Within r²SCAN+rVV10, Sn(NMe2)4 adsorbed on bare θ-TaN(0001), ending in Ta (molecularly adsorbed at 1.12 per nm²) (remark: the surface is metastable, as it has a lower form; at best metastable, as a reacted form is lower in r2SCAN+rVV10) is found to have a shortest bond from adsorbate H to surface Ta of 2.23 Å, a largest C-H bond length change, adsorbed minus free molecule of 0.042 Å, a largest Sn-N bond length change, adsorbed minus free molecule of 0.031 Å and a largest C-N bond length change, adsorbed minus free molecule of -0.024 Å.